Calculated properties

Al<sub>2</sub>PAsO<sub>8</sub> (Cmmm) by r2SCAN meta-GGA -> hole eff. mass (directional harmonic avg.) 1.328 m_0
LiThNSe (R-3m) by DFT (PBEsol) -> hole eff. mass (directional harmonic avg.) 1.033 m_0, polycrystalline shear modulus in the Voigt-Reuss-Hill approximation 46.04 GPa, isotropic Young's modulus in the Voigt–Reuss–Hill (VRH) scheme 116.6 GPa, elastic modulus C<sub>11</sub> 157.6 GPa, elastic modulus C<sub>12</sub> 71.26 GPa
MgYGaO<sub>4</sub> (Imma) by r2SCAN meta-GGA (remark: doubtful) -> hole eff. mass (directional harmonic avg.) 1.511 m_0
CaGa<sub>2</sub>O<sub>4</sub> (P2<sub>1</sub>) by r²SCAN+D4 -> hole eff. mass (directional harmonic avg.) 1.763 m_0